rutile tin(IV) oxide, Al–Sb defect pair (Al_Sn–Sb_Sn), charge +1, spin 1/2, about C1 symmetry, nucleus: Sn with 6 O at 2.06 to 2.11 Å, 3.67 Å from the atom with the most spin / PBEsol on HSE06 geometries (remark: the isotropic part lacks core polarization) / isotropic component of the tin-119 hyperfine tensor: 35.5 MHz / A_dip(¹¹⁹Sn) (A∥ = A_iso + 2A_dip): -0.35 MHz